Q: What does r²SCAN give for Sr₂Pd₂Pb (#15)?
A: The Vzz at the Sr nucleus is 4.87 ×10²¹ V/m², the η of the EFG at Sr is 0.91, the magnitude of the Sr quadrupole coupling constant is 35.9 MHz, the highest Sr NQR frequency is 5.56 MHz, the Vzz at the Pd nucleus is 10.6 ×10²¹ V/m² and the η of the EFG at Pd is 0.38.